First-principles data

formula & symmetry & case & theory & mean outward displacement of first-shell atoms from the defect site [Å] & largest atomic shift in the host crystal [Å] \\
\hline
Ir4Rh & R-3m & neutral Ir vacancy (next to 9 Ir and 3 Rh), 35-atom cell & r²SCAN & -0.029 & 0.044 \\